First-principles data

With HSE06@PBE, we obtain for a free-standing 2D crystal of BiSbTe3 (+0.75% uniaxial strain in its plane, at right angles to a shortest lattice vector) an IP of 5.3 eV.

Calculations on PbZnSnSe4 [I-4] (+2% uniaxial strain along [001], other dimensions held) with GGA-PBEsol yield an E(ε) − E(0) of 1.001 meV/atom and a uniaxial stress (+ tensile, − compressive) of 0.604 GPa.